Q: What does rev-vdW-DF2 give for the (101) surface of RbSrCl2Br [P4/mbm] (9.4 Å film)?
A: The calculated band gap is 4.01 eV.

Q: What does HSEsol give for tetragonal Mo-Rh-Zn compound MoRh2Zn [#123]?
A: The calculated band gap is 0.00 eV.

Task: estimate the HSE06 hybrid DFT result for a (100) film of CaMgSb2 (about 9 Å thick ({100} on the underlying tetragonal axes), with Li for the outermost Mg).
Answer: calculated band gap 0.00 eV

Q: What does HSE06 hybrid DFT give for a (010) slab of monoclinic Sr-Zn-Sn compound SrZn2Sn2 [#11] (film thickness 6.8 Å)?
A: The calculated band gap is 0.00 eV.